Task: estimate the DFT (r2SCAN) result for crystalline MoScN$_{2}$ on an a-HfO$_{2}$ substrate, with 2 interfacial O atoms per nm² (remark: a learned potential made the glass; this method failed its lab check).
Answer: effective metal work function 4.725 eV

Task: estimate the dielectric-dependent PBE0 result for a GaN channel with an a-Y$_{0.8}$Ca$_{0.2}$O$_{1.4}$ dielectric (remark: a learned potential made the glass).
Answer: calculated insulator bandgap E$_{g}$ 5.509 eV

Task: estimate the r2SCAN+rVV10 with HSE06 band edges result for a bilayer with WSTe on top of PdS$_{2}$.
Answer: ΔE$_{c}$ (top layer relative to the bottom layer) 0.970 eV

Task: estimate the r2SCAN with HSE06 band edges result for La3Pd on amorphous SiO2 (remark: a learned potential made the glass; doubtful).
Answer: p-type Schottky barrier 6.048 eV

Q: What does r2SCAN+rVV10 with HSE06 band edges give for a bilayer with PtO$_{2}$ on top of In2Se3-tet?
A: The ΔE$_{c}$ (top layer relative to the bottom layer) is -0.638 eV.

Task: estimate the r2SCAN+rVV10 with HSE06 band edges result for cubic Ag(111) deposited on monoclinic Cu$_{2}$GeS$_{3}$(010) (remark: this method failed a lab check: a barrier's change between two metals on one substrate).
Answer: n-type Schottky barrier 0.57 eV and p-type Schottky barrier 0.66 eV

Q: What does r2SCAN+rVV10 with HSE06 band edges give for the cubic SrF$_{2}$(111)/trigonal CaO$_{2}$H$_{2}$(0001) heterojunction?
A: The ΔE$_{v}$ (film relative to the substrate) is -2.33 eV and the ΔE$_{c}$ (film relative to the substrate) is 0.60 eV.

Task: estimate the r2SCAN+rVV10 result for the SiO$_{2}$(100) [P4$_{1}$2$_{1}$2]/cubic NiAl(110) interface (remark: this method missed its lab check).
Answer: normal component of the film's electronic dielectric tensor 2.27

Q: What does HSE06+SOC give for the InAs$_{0.125}$P$_{0.875}$/In$_{0.6875}$Al$_{0.3125}$As$_{0.75}$P$_{0.25}$ interface on a (001) InP substrate?
A: The ΔE$_{c}$ (second layer relative to the first layer) is 0.135 eV, the ΔE$_{v}$ (first layer relative to the second layer) is -0.134 eV, the calculated E$_{g}$(first layer) is 1.234 eV and the calculated E$_{g}$(second layer) is 1.236 eV.

Q: What does r2SCAN+rVV10 give for the orthorhombic Sr$_{3}$As$_{4}$(110)/tetragonal AcOCl(001) interface?
A: The work of separation (WoS) is 0.46 J m⁻², the shortest distance across the interface is 2.89 Å and the interfacial dipole is -0.34 eV.

Q: What does r2SCAN+rVV10 give for the hexagonal K$_{3}$Bi(10$\bar{1}$0)/orthorhombic SiSe$_{2}$(110) interface?
A: The work of separation (WoS) is 0.25 J m⁻², the shortest distance across the interface is 3.31 Å and the interfacial dipole is -1.56 eV.

Q: What does r2SCAN with HSE06 band edges give for Mo3Ge on O-terminated diamond(001) (remark: this method failed its lab check)?
A: The n-type Schottky barrier is 2.91 eV and the p-type Schottky barrier is 2.38 eV.

Task: estimate the a dielectric-dependent hybrid+SOC result for the β-Al$_{1.25}$Ga$_{0.75}$O$_{3}$/β-Al$_{1.5}$In$_{0.25}$Ga$_{0.25}$O$_{3}$ interface on a (010) β-Ga$_{2}$O$_{3}$ substrate.
Answer: ΔE$_{c}$ (second layer relative to the first layer) -0.315 eV, calculated E$_{g}$(first layer) 6.367 eV and calculated E$_{g}$(second layer) 6.176 eV

Q: What does HSE06+SOC give for the ZnSe$_{0.75}$Te$_{0.25}$/InP interface on a (110) InP substrate (remark: this method failed a lab check: barrier for electrons)?
A: The ΔE$_{c}$ (second layer relative to the first layer) is -0.270 eV.

Q: What does r2SCAN with HSE06 band edges give for CdZnTe$_{2}$(001) contacted by Mo$_{3}$Ga (remark: this method failed its lab check)?
A: The n-type Schottky barrier is 1.00 eV and the p-type Schottky barrier is 0.47 eV.

Q: What does r2SCAN with HSE06 band edges give for Si(100) contacted by Fe$_{2}$B (remark: this method failed its lab check)?
A: The n-type Schottky barrier is 0.51 eV and the p-type Schottky barrier is 0.61 eV.